According to r²SCAN+D4+SOC, a (010) slab of La6NSe3S2 [C2/m] (18.4 Å thick film) has a work function of 2.51 eV.
At the DFT-PBEsol level, Y2CoRh3B4C2 [C222] shows a volume of 11.6 Å³ per atom.